DFT results

Within MACE-MPA-0+D3(BJ) (machine-learned potential), a (100)-oriented ordered GaP0.6As0.4 surface (#44) (7.8-Å-thick slab) is found to have a surface energy of 0.91 J/m2.
Within DFT-LDA, a (10-10)-oriented Y3ZnGa2 surface (#164) (4.3-Å-thick slab) (remark: doubtful: it includes the strain energy of another functional's geometry) is found to have a surface energy of 1.34 J/m2.
a (100)-oriented Sc5SiSe4 surface (#87) (12.8-Å-thick slab) was studied in optB88-vdW (remark: doubtful: it includes the strain energy of another functional's geometry), where its surface energy equals 1.07 J/m2.
Within DFT-LDA, the (10-10) surface of Ba2MgAu6Al (R-3m) (7.9 Å film) (remark: doubtful: it includes the strain energy of another functional's geometry) is found to have a surface energy of 0.94 J/m2.
a (110)-oriented YScRuAg surface (#99) (7.0-Å-thick slab) was studied in r2SCAN meta-GGA, where its surface energy equals 1.39 J/m2.
Within PET-OMat-S (machine-learned potential), a (11-20)-oriented NiAgCu2Al6 surface (#156) (4.1-Å-thick slab) is found to have a surface energy of 1.07 J/m2.
a (10-10)-oriented V3Mo3Sb2 surface (#155) (4.1-Å-thick slab) was studied in r2SCAN+SOC (remark: doubtful: it includes the strain energy of another functional's geometry), where its surface energy equals 1.81 J/m2.
Within r2SCAN meta-GGA, the (001) surface of AgSbS2 (P2/c) (16.2 Å film) is found to have a surface energy of 0.21 J/m2.
a (100)-oriented B2NP surface (#31) (7.2-Å-thick slab) was studied in DFT (PBEsol), where its surface energy equals 0.40 J/m2.
Within vdW-DF, a (110)-oriented Pd2B surface (#58) (3.5-Å-thick slab) (remark: doubtful: it includes the strain energy of another functional's geometry) is found to have a surface energy of 1.21 J/m2.
Within HSE06 hybrid DFT, a (10-10)-oriented ScAgSe2 surface (#164) (16.7-Å-thick slab) is found to have a surface energy of 0.52 J/m2.
Within r2SCAN+rVV10, a (11-20)-oriented CoNiSn4 surface (#166) (4.3-Å-thick slab) (remark: doubtful: it includes the strain energy of another functional's geometry) is found to have a surface energy of 1.09 J/m2.